Simulation summary

compound  space group  functional  total magnetic moment per atom [μB/atom]
PaF5  I4/m  r2SCAN+rVV10  0.00
ZrO$_{2}$  P6$_{3}$/mmc, No. 194  GGA-PBE  0.00
AgBr$_{2}$  P$\bar{3}$m1, No. 164  r2SCAN+rVV10  0.33
BaSr$_{2}$Au$_{2}$As$_{2}$  Immm, No. 71  GGA-PBE  0.00
MgMoAl$_{4}$  F$\bar{4}$3m, No. 216  r²SCAN  0.00
MgPtAl  F-43m  r²SCAN  0.00
ReOCl$_{2}$  C2/m, No. 12  r2SCAN+rVV10  0.00
NiCoO$_{2}$  R$\bar{3}$m, No. 166  r²SCAN  0.25